DFT results

Formula	Space group	System	Method	Remark	Result
Ba4Nb2O9	P321	temperature: 300	DFT-r2SCAN	-	κ_L along the highest-κ direction at 300 K (r2SCAN, BTE) 1.58 W m⁻¹ K⁻¹; κ_L (avg., isotopically pure, 300 K, r2SCAN-BTE) 1.48 W m⁻¹ K⁻¹; τ_4ph⁻¹/τ_tot⁻¹ for heat-carrying modes (r2SCAN-BTE, T = 300 K) 9.2 %; Λ at κ_cum/κ_L = 0.5 (r2SCAN phonon BTE, 300 K) 32.0 nm; a-axis lattice thermal conductivity at 300 K (r2SCAN, phonon BTE) 1.41 W m⁻¹ K⁻¹; κ_L along b at 300 K (r2SCAN, phonon BTE) 1.41 W m⁻¹ K⁻¹
TiMoN2	P63/mmc	temperature: 300	DFT-r2SCAN	without scattering by electrons; metallic, and in good metals electrons carry most of the heat; the lattice part leaves out scattering by electrons, so may be too high	κ_L along the highest-κ direction at 300 K (r2SCAN, BTE) 7.79 W m⁻¹ K⁻¹; κ_L (avg., isotopically pure, 300 K, r2SCAN-BTE) 7.57 W m⁻¹ K⁻¹; a-axis lattice thermal conductivity at 300 K (r2SCAN, phonon BTE) 7.79 W m⁻¹ K⁻¹; κ_L along b at 300 K (r2SCAN, phonon BTE) 7.79 W m⁻¹ K⁻¹; c-axis lattice thermal conductivity at 300 K from the Boltzmann transport equation with r2SCAN 5.57 W m⁻¹ K⁻¹